First-principles data

1. (100) HfF4 surface, ligand transfer F* + Zn(CH3)2 → CH3* + ZnF(CH3), which hands CH3 to a top Hf atom (originally bonded to 6 F), A = 1.52 nm² per surface cell: r2SCAN+rVV10 (remark: not checked against measurements) E_ads of the reactant prior to reaction (more negative = stronger binding) -0.87 eV, overall reaction energy, separated reactants to separated products 1.17 eV, ΔE_rxn (separated reactants → adsorbed products, before desorption) -0.84 eV, desorption energy (E_des) of the gas-phase product 2.02 eV
2. 4H-SiC in P63mc, Ti-F pair (Ti_Si–F_i), 4H polytype, charge -1, on the Si site with 4 C at 1.89 to 1.90 Å, atom: C with 3 Si at 1.83 to 1.89 Å, 1 Ti at 2.06 Å and 1 F at 2.33 Å, 2.1 Å from the defect: PBEsol ΔSCF on r2SCAN geometries (remark: such values missed their lab check) C 1s XPS chemical shift vs. the equivalent site in the defect-free crystal -0.91 eV, C 1s core-level binding energy shift relative to the average over C sites in the perfect crystal -0.94 eV